Simulation summary

Ti2RuNiBi2 (space group I-42d)
functional: MACE-MPA-0 (machine-learned potential)
lowest optical-branch frequency at the BZ center (negative for an imaginary mode): 65.32 cm⁻¹

Zr2CrAu (space group P4/mmm)
functional: MACE-MPA-0 (machine-learned potential)
lowest optical-branch frequency at the BZ center (negative for an imaginary mode): 79.20 cm⁻¹

ordered SnS0.5Se0.25Te0.25 (space group R3m)
functional: PET-OMat-S (machine-learned potential)
lowest optical-branch frequency at the BZ center (negative for an imaginary mode): 25.37 cm⁻¹

B2Sc3N4P (space group I-4m2)
functional: PET-OMAD-S (machine-learned potential)
lowest optical-branch frequency at the BZ center (negative for an imaginary mode): -328.4 cm⁻¹

GaAlSe3 (space group Cmc21)
functional: PET-OMat-S+D3(BJ) (machine-learned potential)
lowest optical-branch frequency at the BZ center (negative for an imaginary mode): 48.16 cm⁻¹

Dy2RePt3Si4 (space group P-4m2)
functional: MACE-MPA-0 (machine-learned potential)
lowest optical-branch frequency at the BZ center (negative for an imaginary mode): 59.72 cm⁻¹

CaLiSeF (space group P4/nmm)
functional: PET-MAD-S 1.6 (machine-learned potential)
lowest optical-branch frequency at the BZ center (negative for an imaginary mode): 87.16 cm⁻¹

ordered MnHgS1.5Te0.5 (space group Pmmm)
functional: SevenNet-l3i5 (machine-learned potential)
remark: not the ground state
lowest optical-branch frequency at the BZ center (negative for an imaginary mode): -131.4 cm⁻¹

Mg2YSbO6 (space group R3)
functional: SevenNet-0 (machine-learned potential)
lowest optical-branch frequency at the BZ center (negative for an imaginary mode): 165.9 cm⁻¹

Mn4Se3S (space group P-43m)
functional: SevenNet-0 (machine-learned potential)
remark: not the ground state
lowest optical-branch frequency at the BZ center (negative for an imaginary mode): 65.20 cm⁻¹

GeC (space group P3m1), 10 GPa
functional: r²SCAN
lowest optical-branch frequency at the BZ center (negative for an imaginary mode): 105.3 cm⁻¹

Au2CuSn (space group Fm-3m), 4 GPa
functional: r²SCAN
lowest optical-branch frequency at the BZ center (negative for an imaginary mode): 83.70 cm⁻¹